DFT results

V2MoRu (Fm-3m), (210) surface
functional: r2SCAN+rVV10
work function: 4.28 eV

Li12 Mo5 O24 W1 (P1)
functional: HSE06
net moment: 0.00 μB per atom

Al3 B1 N4 (Pmn2_1)
functional: r²SCAN
density: 3.35 g/cm³
energy above competing phases: 172 meV/atom
cohesive energy: 5.91 eV/atom

Ba2 Ni1 O5 Zn1 (P-62m)
functional: r2SCAN+U
density: 5.98 g/cm³
energy above competing phases: 66 meV/atom

C3 Hg2 Zr4 (P-3m1), (0001)-oriented surface
functional: r²SCAN
remark: on (0001), next to Hg
barrier to splitting gaseous H2 in r2SCAN: 0.99 eV
transition-state energy for splitting H2 in r2SCAN: 0.99 eV
energy of H2's fragments side by side in r2SCAN: 0.52 eV

I1 In1 K2 O6 (Fm-3m)
functional: r²SCAN
bulk modulus: 134 GPa

As3 O15 Ta2 V1 (P-1)
functional: r2SCAN+D4
energy of formation: -2.13 eV per atom

CaTa2Re2Ru45Os6 (P-6m2)
functional: r²SCAN
shear modulus: 173 GPa
Young's modulus: 441 GPa

S1 Ta1 Zr1 (P4/nmm), (001)-oriented surface
functional: r2SCAN+rVV10
work function: 3.88 eV

Co1 Li7 O16 (C2/m), (010)-oriented surface
functional: r²SCAN
work function: 5.06 eV

Ge5 Hf2 Zr3 (R-3m)
functional: PBEsol
shear modulus: 46 GPa
Young's modulus: 124 GPa

Bi1 Lu1 O4 (P4/nbm), (111)-oriented surface
functional: HSE06, as a correction to r2SCAN+rVV10
remark: a learned potential puts a cut that couldn't be used 0.12 J/m² lower
ionisation energy by HSE06: 8.16 eV
electron affinity by HSE06 at the most stable face: 6.03 eV

La12 O24 Sn2 Sr1 Tc1 (R3)
functional: HSE06
calculated band gap: 2.75 eV

Ga1 Ir3 Sr2 (R-3m)
functional: r²SCAN
energy of formation: -0.41 eV per atom

Cu9 Ni2 Y3 (Immm)
functional: r²SCAN
net moment: 0.00 μB per atom

Ag3 S4 V1 (Pmc2_1)
functional: HSE06
calculated least direct gap: 1.32 eV
calculated band gap with spin-orbit coupling: 1.32 eV

Ba1 Sn2 Te2 (P-3m1)
functional: r2SCAN+rVV10
energy of formation: -0.80 eV per atom

orthorhombic Ba2SiO4
functional: G0W0 from r2SCAN
calculated band gap by G0W0: 7.48 eV

Hf1 O8 Sn3 (Cmmm)
functional: r²SCAN
net moment: 0.00 μB per atom

marcasite CoN2
functional: r²SCAN
remark: the magnetic order is undecided
largest atomic moment: 0.54 μB
magnetisation: 0.30 T
size of the spin polarisation at Fermi level: 5 %
lead of parallel spins over the best other order: 8 meV per magnetic atom

Ca1 Mg3 S4 (Pmn2_1)
functional: HSE06
net moment: 0.00 μB per atom

Se3 Y2 (C2/m)
functional: r2SCAN+rVV10
bulk modulus: 35 GPa

AgHF2 (Pa-3)
functional: r²SCAN
volume: 12.7 Å³ per atom

fluorite-type CuAl2 (Fm-3m), (111)-oriented surface
functional: r²SCAN
work function: 4.43 eV

beta-Ga2Se3
functional: r²SCAN
density: 4.95 g/cm³
energy above competing phases: -21 meV/atom
cohesive energy: 3.36 eV/atom
lab value: Ga2Se3 (phase not stated): cohesive energy = 3.37 eV per atom (heats of formation)

Mg1 Mn1 O6 Te1 (P312)
functional: r2SCAN+U
calculated band gap: 2.60 eV

Cr1 O33 Ta12 (C2)
functional: r²SCAN
shear modulus: 80 GPa
Young's modulus: 210 GPa

Pb8Fe2O11 (P4/nnc)
functional: r²SCAN
energy of formation: -1.30 eV per atom

Tb3SbSe3 (I4132)
functional: r2SCAN+rVV10
volume: 29.6 Å³ per atom

Ag1 S2 Sc1 (P3m1)
functional: r²SCAN
change of the gap with temperature near 300 K at a fixed lattice, with r2SCAN's phonons: -0.259 meV/K

Na3Li12MgV15SiO48 (P1), no spin
functional: r²SCAN
volume: 11.9 Å³ per atom

Mn1 Si5 Th3 (Fdd2)
functional: r²SCAN
energy of formation: -0.64 eV per atom